Calculated properties

| compound | space group | method | average volume per atom [A^3/atom] |
|---|---|---|---|
| Cu5Au5Sn2 | P2, monoclinic | r2SCAN | 16 |
| Cu5Rh7 | P3m1 | r2SCAN | 13 |